First-principles data

perturbation theory (r²SCAN) gives the lanthanum phosphide LaP2 [Cc] an electronic dielectric constant supplied to AMSET of 13.5. perturbation theory (r²SCAN) predicts that Ga4SnSb2Te [I-42m] has an electronic dielectric constant supplied to AMSET of 15.6. perturbation theory (r²SCAN) gives the mercury zinc telluride HgZnTe2 [I-42d] an electronic dielectric constant supplied to AMSET of 10.3. perturbation theory (r²SCAN) predicts that ZnGaAsS [R3m] has an electronic dielectric constant supplied to AMSET of 8.0. perturbation theory (r²SCAN) gives the barium indium antimonide BaIn2Sb4 [Pnma] (temperature: 600, bands: hse06, carriers: holes, doping: 19) an electronic dielectric constant supplied to AMSET of 19.7. perturbation theory (r²SCAN) predicts that ZnAlAsSe [Pmn21] (temperature: 900, bands: hse06, carriers: holes, doping: 19) has an electronic dielectric constant supplied to AMSET of 7.3. perturbation theory (r²SCAN) predicts that the bismuth aluminum sulfide Bi3AlS6 [Cmc2_1] has an electronic dielectric constant supplied to AMSET of 10.6. perturbation theory (r²SCAN) predicts that the copper aluminum tin sulfide CuAlSnS4 [Imma] has an electronic dielectric constant supplied to AMSET of 8.1.